Simulation summary

In experiments on SrTiO3 (perovskite) at ambient pressure, the band gap is 3.2 eV (indirect, approximate). Within HSEsol, SrTiO3 (space group Amm2) (at 1.5 GPa) is found to have a theoretical band gap E$_{g}$ of 3.25 eV. Within DFT-PBE, MgSiO$_{3}$ (space group C2/m) (uniaxial [010] strain of +1.5%) is found to have a harmonic mean of the directional hole effective masses of 2.633 m₀, an energy difference ΔE with respect to the unstrained lattice of 2.180 meV atom⁻¹ and a uniaxial stress (+ tensile, − compressive) of 4.460 GPa. alpha-SnO (space group P4/nmm) (+1.6% biaxial strain in the (001) plane, other dimensions held) was studied in revPBE+D3(BJ), where its energy difference ΔE with respect to the unstrained lattice equals 4.487 meV atom⁻¹ and its direction-averaged in-plane stress σ$_{ip}$ (positive for tension) equals 2.532 GPa. Within DFT-r2SCAN, Sn$_{7}$C (space group P-43m) is found to have a V/N of 29.7 Å³/atom. Within MACE-MPA-0+D3(BJ) (machine-learned potential), Sn$_{2}$SSe$_{3}$ (space group P-3m1) is found to have a V/N of 24.9 Å³/atom. Within PBE+SOC, a sheet of V2CO2 is found to have a N(E) within ~0.2 eV of E$_{F}$ of 0.329 states/eV per atom. Within DFT-PBEsol, SrC$_{2}$N$_{2}$S$_{2}$ (space group C2/c) is found to have a min. C–1NN distance of 1.188 Å and a longest C bond length in the first coordination shell of 1.188 Å. YScInN$_{3}$ (space group P3m1) was studied in DFT-PBEsol, where its elastic constant C$_{33}$ equals 343.3 GPa, its elastic constant C$_{44}$ equals 89.13 GPa, its Hill-averaged Poisson ratio equals 0.260, its speed of sound (longitudinal, polycrystalline) equals 7.171 km/s, its shear sound speed (polycrystalline) equals 4.084 km/s and its θ$_{D}$ from elastic constants equals 579.8 K.